crystal & symmetry & system & functional & remark & result \\
\hline
Zr3Te & I-4 & r2SCAN structure & r²SCAN + SOC + Boltzmann transport with a constant mean free path & not checked against measurements & transverse orbital magnetoresistance Δρ/ρ (averaged over three axes, with field times mean free path at 100 T nm) 3.2 %; transverse orbital magnetoresistance Δρ/ρ (averaged over three axes, with field times mean free path at 1000 T nm) 86 %; longitudinal orbital magnetoresistance Δρ/ρ (averaged over three axes, with field times mean free path at 100 T nm) 1.4 %; longitudinal orbital magnetoresistance Δρ/ρ (averaged over three axes, with field times mean free path at 1000 T nm) 22 % \\
CH$_3$NCH* dissociation to CH$_2$NCH* + H* on Si-terminated IrSi(011) (cell axes ordered b < a < c) & - & - & rev-vdW-DF2 & - & C-H distance in the transition state (breaking bond) 1.66 Å; magnitude of the transition state's imaginary frequency (rigid slab) 590 cm-1; net Bader charge on the adsorbate in the transition state -0.69 e; zero-point correction to the forward barrier -0.19 eV \\
cerium-doped Hf$_{0.25}$Zr$_{0.75}$O$_2$, orthorhombic, space group Pbcn (No. 60), 3.12% cation-site doping & - & relaxed lattice parameters and positions (zero stress), one Zr$_{24}$Hf$_7$CeO$_{64}$ SQS, no configurational averaging & r²SCAN+rVV10 & - & volume per cation site 36.73 Å³ \\
interstitial hydrogen near the interface between amorphous Al$_2$O$_3$ and the underlying amorphous SiO$_2$ & - & amorphous SiO$_2$ layer, 1.5 Å away from interface 2, bonded to 1 oxygen when the charge is +1 and to 1 aluminum when it is -1, Fermi level at the top of the valence band of amorphous Al$_2$O$_3$, with respect to H$_2$ molecules & DFT (r2SCAN) & one site in one model; the H stays a proton, with its electrons on the stack's own atoms; not checked against measurements & formation energy (charge 0) 1.99 eV \\
bulk CuCl2 & C2/m & etch reaction CuCl2(s) + 2 THF(g) → CuCl2(THF)2(g) & r²SCAN+rVV10 & - & overall reaction energy per atom removed 0.32 eV \\
atomic Cl adsorbed on Ir(111) precovered with 6.8 Cl per nm² & - & 1.03 nm² cell & rev-vdW-DF2 & - & net Bader charge on the adsorbate -0.38 e; work function change on adsorption 0.42 eV; highest harmonic wavenumber of the adsorbate 287 cm-1 \\
first transition state in the aqueous cleavage of the Si-O bond of Si(OSiH3)2(CH3)-OSiH3 (a cluster model of a low-k organosilicate) by HF with acetic acid & - & 3 further explicit waters, etchant at 1 mol/L, its parts already together, associative path; at this point: Si-F forms and 2 H transfers & B3LYP-D4/C-PCM & - & Si-O distance (bond to the leaving group) 1.701 Å; magnitude of the imaginary frequency 126 cm-1; Si-F distance (forming bond) 2.259 Å; angle between the forming bond and the bond to the leaving group 175 degrees \\
isolated system of one neutral cesium atom and one neutral lanthanum atom & - & lowest-lying state found, measured from the free-atom dissociation limit & scalar-relativistic CCSD(T) & not checked against measurements & interaction energy (1.5 Å apart) 69.39 eV; interaction energy (1.6 Å apart) 49.51 eV; interaction energy (1.8 Å apart) 25.81 eV; interaction energy (2 Å apart) 13.42 eV; interaction energy (2.2 Å apart) 6.748 eV; interaction energy (2.4 Å apart) 3.206 eV \\